Simulation summary

Compound & Space group & Case & Theory & Remark & Result \\
\hline
amorphous In-Ga-Zn oxide (In:Ga:Zn = 1:4:1) & - & O atom (bonded to 2 In and 2 Ga; to 1 In and 2 Ga without the defect; 3.20 Å from the defect) at interstitial H (charge +1; as a hydroxyl; nearest metals Zn at 2.4 Å, In at 2.7 Å, In at 2.8 Å, Zn at 2.9 Å and Ga at 3.2 Å) & HSE06 on r2SCAN geometries & such values missed their lab check; a learned potential made the glass & NQCC C_Q for ¹⁷O 2.65 MHz \\
reaction Co(EtCp)2* → Co(cyclo[C(CHCH3)CHCHCHCH])(EtCp)* + H* on Si-terminated CoSi2(111) precovered with 16.1 Si per nm² & - & lateral cell area: 1.49 nm² & rev-vdW-DF2 & this method missed its lab check on clean surfaces' barriers; it binds differently on the clean surface & ΔΔE_TS (covered − clean, each vs. gas phase) 0.08 eV \\
wurtzite AlN co-doped with Sr (25% of cation sites) and Hf (25% of cation sites) & - & σ = 0, Al₂₄Sr₁₂Hf₁₂N₄₈ SQS (one configuration), lowest path found for P reversal of 48 f.u., no constraint on the path & HSE06 on r2SCAN+rVV10 geometries & - & calculated VBM–CBM gap (at the transition state) 2.39 eV \\
nitrided 4H-SiC/SiO₂ stack with (0001) and (000-1) interfaces & - & O atom (bonded to 2 Si at 1.60 to 1.71 Å with an angle of 128°; 2.2 Å from the defect's centre; 4.1 Å into the amorphous SiO2 from the interface at the Si face (0001) of 4H-SiC) at interstitial H (charge -1; 2.1 Å into the amorphous SiO2 from the interface at the Si face (0001) of 4H-SiC) in a stack & PBEsol ΔSCF on HSE06 geometries & atoms' shifts narrowly missed their lab check; one small model of the interface & ΔBE(O 1s) vs. the interior mean of defect-free amorphous SiO₂ -2.00 eV; ΔE_init(O 1s) relative to the mean binding energy inside defect-free a-SiO₂ -1.67 eV; final-state contribution to the O 1s core-level shift relative to the mean line inside defect-free amorphous SiO₂ -0.33 eV \\
cubic diamond (C) & - & Au_C, charge -2, spin 1/2, about Cs symmetry, nucleus: C with 4 C at 1.52 to 1.55 Å, 2.32 Å from the atom with the most spin, mean of 2 alike & r2SCAN on HSE06 geometries & in a test radical the isotropic part was over 25% off the all-electron value & isotropic HFCC for ¹³C 35.5 MHz; ¹³C anisotropic hyperfine parameter b (A∥ = a + 2b) 3.03 MHz \\
Ru(0001), with a full layer of H in fcc hollows & - & Si atom (bonded to 2 H and 2 N, and to 2 Ru of the surface) of intact adsorbed SiH2(NHtBu)2, coverage 0.63 per nm² & r2SCAN ΔSCF on r2SCAN+rVV10 geometries & not checked against measurements; at best metastable, as a reacted form is lower & core-level Si 2p3/2 binding-energy shift (relative to Si bonded to 2 H and 2 N in gaseous SiH2(NHtBu)2, after adding the adsorbate-free surface's work function) -0.57 eV; initial-state part of the Si 2p3/2 shift (relative to Si bonded to 2 H and 2 N in gaseous SiH2(NHtBu)2, after adding the adsorbate-free surface's work function) 2.10 eV; final-state (screening) part of the Si 2p3/2 shift (relative to Si bonded to 2 H and 2 N in gaseous SiH2(NHtBu)2, after adding the adsorbate-free surface's work function) -2.67 eV \\
amorphous multicomponent oxide with In, Ga and Zn cations in a mole ratio of 2:3:1 & - & In atom (bonded to 6 O; 2.62 Å from the defect) at interstitial H (charge +1; as a hydroxyl; nearest metals Ga at 2.3 Å, Ga at 2.6 Å, In at 2.6 Å, In at 3.0 Å and Ga at 3.0 Å) & r²SCAN & not checked against measurements; a learned potential made the glass; without the cell's charged background, about 0.2 eV higher per unit of positive charge; with the core hole its sign may differ & initial-state In 1s core-level shift (CLS) from the mean In binding energy in the defect-free film 0.58 eV; initial-state indium 1s core-electron binding energy minus that of the same atom without the defect 0.28 eV \\
H-terminated AlN(0001) apart from the reaction site & - & reaction Ga(C2H5)3(g) + NH2* → NH(Ga(C2H5)2)* + C2H6(g) (exchange with a surface group; the two bonds swap partners) at a surface Al atom, H-covered to 0.75 monolayer, next to an H-covered Al, 1.00 nm² periodic surface cell & transition-state theory on r2SCAN+rVV10 & not checked against measurements; a higher saddle may lie on the way; a lower path may exist; the saddle covers only a later part of the step; the saddle may be that of another motion; the surface rearranged as it relaxed & common logarithm of the rate constant in s⁻¹ for going from an intermediate over the barrier at 1100 °C 9.0; common logarithm of the rate constant in s⁻¹ for going from an intermediate over the barrier at 1350 °C 9.7; common logarithm of the rate constant in s⁻¹ for going from an intermediate over the barrier at 1600 °C 10.2 \\
a single B adatom on monolayer 1T-ZrS2 & - & - & transition-state theory on PBEsol with r2SCAN+rVV10's prefactor & the same calculation in r2SCAN+rVV10 missed its lab check on barriers & adatom hop rate per path along the easy diffusion direction at 25 °C 0.019 s⁻¹; adatom hop rate per path along the easy diffusion direction at 100 °C 17 s⁻¹; adatom hop rate per path along the easy diffusion direction at 250 °C 41000 s⁻¹; adatom hop rate per path along the easy diffusion direction at 400 °C 3.1e+06 s⁻¹ \\
GaAs (F-43m) with P on 1.56% of the As sites (3.4×10²⁰ cm⁻³) & - & periodic array of neutral dopants, at the undoped r2SCAN lattice, no spin-orbit coupling & LAK on r2SCAN geometries & not checked against measurements & number of free charge carriers in the host bands per impurity atom 0.00 \\
gaseous Rh(chd) & - & name: (1,3-cyclohexadiene)rhodium & G0W0@ωB97X-D3(BJ)//ωB97X-D3(BJ) & not checked against measurements & binding energy of the occupied level numbered 13 from the HOMO, degenerate sets counted once 12.7 eV; binding energy of the occupied level numbered 14 from the HOMO, degenerate sets counted once 13.8 eV; binding energy of the occupied level numbered 15 from the HOMO, degenerate sets counted once 14.1 eV; binding energy of the occupied level numbered 16 from the HOMO, degenerate sets counted once 15.3 eV; binding energy of the occupied level numbered 17 from the HOMO, degenerate sets counted once 16.2 eV; binding energy of the occupied level numbered 18 from the HOMO, degenerate sets counted once 16.9 eV \\
a-InGaO (In:Ga = 3:1) & - & In atom (bonded to 6 O; 2.61 Å from the defect) at interstitial H (charge -1; as a hydroxyl; nearest metals In at 2.6 Å, In at 2.6 Å, In at 2.7 Å, In at 2.7 Å and In at 3.1 Å) & r²SCAN & not checked against measurements; a learned potential made the glass; metals trap two of the electrons, and in HSE06 such forms are almost never as stable as charge +1; includes a lasting rearrangement of the glass; without the cell's charged background, about 0.2 eV higher per unit of positive charge; with the core hole its sign may differ & initial-state In 1s core-level shift (CLS) from the mean In binding energy in the defect-free film 0.05 eV; initial-state indium 1s core-electron binding energy minus that of the same atom without the defect 0.20 eV \\
gas-phase channel e⁻ + MoCl₅·C4H8O → MoCl₅ + C4H8O•⁺ + 2 e⁻ & - & thf: tetrahydrofuran & PBE0-D3(BJ)//ωB97X-D3(BJ) & not checked against measurements & thermochemical reaction threshold ΔE(0 K) 9.89 eV \\
Si(100)-2×1 slab with the dangling bond of every dimer atom saturated by one H & - & reaction Si-H* + SiH2Me2 → Si-SiHMe2* + H2 (ligand exchange on a hydrogen-ended surface), lateral cell size 1.18 nm² & HSE06-D3(BJ)//r2SCAN+rVV10 with a ωB97M-V cluster correction & not checked against measurements & activation energy Ea measured from the adsorbed state 2.50 eV; transition-state energy relative to the separated reactants 2.14 eV; reverse activation barrier Ea,r with respect to the adsorbed products 2.38 eV; overall energy barrier including desorption (largest rise from any state to a subsequent one) 2.50 eV \\
silanol-terminated SiO₂(101) in the α-cristobalite structure, αOH = 4.9 OH/nm² (single silanols only) & - & reaction O-Mn(iPr-amd)* + H2 → O-MnH* + HiPr-amd (co-reactant's ligand exchange; following O-H* + Mn(iPr-amd)2 → O-Mn(iPr-amd)* + HiPr-amd; the grafted Mn is bonded to one O and one OH of the surface; iPr-amd = N,N'-diisopropylacetamidinato), lateral cell area of 1.63 nm² & RPBE//r2SCAN+rVV10 & not checked against measurements & E_ads before reaction (negative = bound) 0.04 eV; reaction energy with both reactants and products at infinite separation 0.55 eV; energy change from separated reactants to products still adsorbed on the surface 0.15 eV; E_des of the gaseous product 0.40 eV \\
a-InZnO (In:Zn = 1:1) & - & O atom (bonded to 1 In and 3 Zn; 3.61 Å from the defect) at interstitial H (charge -1; as a hydroxyl; nearest metals Zn at 2.5 Å, Zn at 2.6 Å, Zn at 2.7 Å, In at 2.9 Å and Zn at 3.2 Å) & HSE06 on r2SCAN geometries & such values missed their lab check; a learned potential made the glass; it may ionize in a larger cell; metals trap two of the electrons, and in HSE06 such forms are almost never as stable as charge +1 & NQCC C_Q for ¹⁷O 3.56 MHz \\
wurtzite GaN & P6₃mc & Taᵢ, spin state with total moment 0 μB for defect charge +3 and 1 μB for defect charge +2 & HISS & the same atoms are lower as another defect; such barriers missed their lab check, and real ones can be far lower & classical electron trapping barrier from configuration-coordinate potential energy curves, defect charge +3 before capture 0.44 eV; Marcus-theory energy barrier to electron capture, initial charge +3 0.25 eV \\
AbC AbC-stacked ZrSSe/PtSe₂ heterobilayer with ZrSSe on top, ordered Se-Zr-S from the bottom & - & stacking listed bottom to top, anions in uppercase, layers strained to a common in-plane lattice constant & rev-vdW-DF2 with spin-orbit coupling & not checked against measurements & energy of the top of the valence band measured from the vacuum level on the upper side, at 0.24 of the distance from Γ to K -5.558 eV; layer-resolved VBM weight (layer 1, numbered bottom to top) 80 %; layer-resolved VBM weight (layer 2, numbered bottom to top) 20 %; E_CBM(M) − E_vac (top side) -5.370 eV; fraction of the CBM probability density in layer 1 from the bottom 1 %; fraction of the CBM probability density in layer 2 from the bottom 99 % \\
one Mn atom adsorbed on 6% biaxially tensile-strained free-standing pristine monolayer h-BN & - & - & HSE06+rVV10 on r2SCAN+rVV10 geometries & the same calculation in r2SCAN+rVV10 missed its lab check & binding energy at the most stable site, relative to the free atom (positive = bound) 0.17 eV; penetration transition-state energy vs. free atom 3.22 eV \\
interstitial H near the interface of amorphous Al2O3 on ZnO(11-20) & - & distance to interface 1 = 1.9 Å, in a-Al₂O₃, CN(O) = 1 at q = +1, CN(Al) = 1 at q = -1 & HSE06 & one site in one model; a metastable level; this method missed its lab check & (0/-1) charge transition level above the VBM of ZnO 1.71 eV; EC − Et (0/-1, ZnO) 0.82 eV; trap energy ET − EV for the 0/-1 transition, with respect to the a-Al₂O₃ valence band 1.55 eV; Ec − E(0/-1), amorphous Al₂O₃ 3.89 eV \\
bare (110)-oriented niobium surface & - & ordered monolayer of the phosphonic acid C18H39O3P (R-PO(OH)2 → RPO3H* + ½ H2, R = octadecyl), molecules packed at 3.72 per nm², 2 to a cell & r2SCAN+rVV10 on rev-vdW-DF2 geometries & not checked against measurements & reaction energy per molecule relative to the uncoated surface and gas-phase molecules (negative = favorable) -4.84 eV; substrate work function before coating 4.68 eV \\
ordered Hf₀.₅Zr₀.₅O₂ & Pc & Sc_Hf–V_O, polar orthorhombic phase, Hf and Zr in alternate (001) planes, charge +1, on the O site with 2 Hf at 2.04 to 2.13 Å and 1 Zr at 2.17 Å, atom: O with 1 Hf at 2.05 Å, 1 Sc at 2.13 Å and 1 Zr at 2.18 Å, 2.1 Å from the defect & r2SCAN ΔSCF & such values missed their lab check & ΔEB(O 1s) relative to the same site in the perfect lattice 0.12 eV; O 1s XPS chemical shift vs. the mean of all oxygen sites in the defect-free crystal -0.10 eV; initial-state term of ΔEB(O 1s) (defective minus perfect crystal, same site) 0.25 eV; final-state term of the O 1s CLS (referenced to the equivalent site in the defect-free bulk) -0.13 eV \\
4H-SiC & - & Fe_Si, polytype 4H, Si h-site, defect charge +2, spin 2S = 2, no carrier-phonon scattering, N_def = 1×10²⁰ cm⁻³ & PBEsol (partly with r2SCAN force constants) + T-matrix and Boltzmann transport & the same calculation in r2SCAN missed its lab check on dopants that give free carriers; the defect's scattering is probably a little low; leaves out scattering by the defect's spin or reorientation; from a small supercell, whose images affect the defect strongly; sensitive to a small gap between the defect's levels & average phonon-defect scattering rate at 2 THz 0.23 ns⁻¹; average phonon-defect scattering rate at 3 THz 1.3 ns⁻¹; average phonon-defect scattering rate at 4 THz 4.9 ns⁻¹; average phonon-defect scattering rate at 6 THz 120 ns⁻¹; average phonon-defect scattering rate at 8 THz 110 ns⁻¹; average phonon-defect scattering rate at 12 THz 110 ns⁻¹ \\
pre-reactive complex for gas-phase ligand exchange between PtHCl(CO)₂ and BH₃ to form PtH₂(CO)₂ and BH₂Cl & - & spin singlet & ωB97M-V//ωB97X-D3(BJ) & not checked against measurements & enthalpy relative to the separated reactants at 298 K -49.6 kJ/mol \\
hydroxylated α-Al2O3(0001), with 15.3 bridging OH per nm² & - & band of the O-H stretch of hydrogen-bonded OH bonded to two Al and Ru (one mode per cell) at the reacting site after the step Ru(chd)(CO)3 → Ru(chd)(CO)2* + CO (chd = 1,3-cyclohexadiene), 1.4 nm² cell & rev-vdW-DF2 & such values missed their lab check in r2SCAN+rVV10; the product may have lower forms & harmonic frequency ω 3303 cm-1 \\
amorphous InGaZnO4 (cooled at 3 K/ps) & - & In atom (bonded to 6 O at 2.07 to 2.23 Å), defect-free, quenched sample 6 & r²SCAN & such values missed their lab check, which had only other elements; a learned potential made the glass & QCC C_Q for In-115 119 MHz; asymmetry parameter of the nuclear quadrupole interaction 0.78 \\
ferroelectric orthorhombic HfO₂ & - & N_O, on O bonded to 3 Hf at 2.10 Å on average, magnetization 0 μB per cell at charge +3 and 1 μB per cell at charge +2 & r²SCAN & it has rearranged away from the named sites; the carrier changes its orbital on the way; one vibration describes it poorly; from an extrapolated curve; such barriers missed their lab check, and real ones can be far lower & classical electron trapping barrier from configuration-coordinate potential energy curves, defect charge +3 before capture 0.00 eV \\
amorphous In-Ga-Zn oxide (In:Ga:Zn = 2:1:3) & - & Ga atom (bonded to 4 O; 3.99 Å from the defect) at an O vacancy (charge +2; the missing O was bonded to 3 In and 1 Zn; nearest metals Zn at 2.1 Å, In at 2.2 Å, In at 2.4 Å, In at 2.6 Å and In at 3.5 Å) & r²SCAN & not checked against measurements; a learned potential made the glass; includes a lasting rearrangement of the glass; without the cell's charged background, about 0.2 eV higher per unit of positive charge; with the core hole its sign may differ & initial-state Ga 1s core-level shift (CLS) from the mean Ga binding energy in the defect-free film 0.40 eV; initial-state gallium 1s core-electron binding energy minus that of the same atom without the defect 0.20 eV \\
amorphous-phase La₂Si₂O₇ & - & one H2 molecule, at one cell's bottleneck, in a ring of 2 La, 4 Si and 6 O atoms, centred 1.79 Å from the nearest atom of the undisturbed glass, closest contact H to O 2.05 Å & r2SCAN on r2SCAN+rVV10 geometries & not checked against measurements; a learned potential made the glass; bonds of the glass change & activation energy of permeability (peak of the lowest-barrier path across the glass, gas-phase reference) 0.85 eV; energy barrier for diffusion along the easiest path through the glass (highest point minus lowest-energy site) 0.82 eV \\
the gas-phase reaction Rh(OAc)3 + H2 → RhH(OAc)2 + AcOH & - & - & transition-state theory on PBE0-D3(BJ) & not checked against measurements; oxidative addition wasn't searched & log10 of the rate per molecule in s⁻¹ at a co-reactant partial pressure of 100 Pa and 200 °C -2.3; log10 of the rate per molecule in s⁻¹ at a co-reactant partial pressure of 100 Pa and 300 °C -0.9; log10 of the rate per molecule in s⁻¹ at a co-reactant partial pressure of 100 Pa and 400 °C 0.1 \\
aqueous oxidation of the Si-H bond of Si-H at a corner of a ten-atom cage cut from silicon and capped with H, as on a (111) face (a cluster model of silicon) by H2SO5 & - & 1 mol dm⁻³ preassociated etchant, 3 further water molecules treated explicitly, oxidation in one elementary step & ωB97M-V/SMD//B3LYP-D4 & this method missed its lab check & electronic energy change on forming the reactant complex from the isolated reactants -24.0 kJ/mol; ΔEel(separated reactants → product complex) -459.2 kJ/mol \\
bare (111)-oriented palladium surface & - & ordered monolayer of the thiol C12H26S (R-SH → RS* + ½ H2, R = dodecyl) & optB88-vdW on rev-vdW-DF2 geometries & not checked against measurements; r2SCAN+rVV10's magnetism here may be an artefact; a small difference, which magnifies errors & reaction energy per additional molecule as coverage goes from 3.81 to 4.36 nm⁻² (negative if favourable) -2.4 eV; reaction energy per additional molecule as coverage goes from 4.36 to 5.09 nm⁻² (negative if favourable) -1.4 eV \\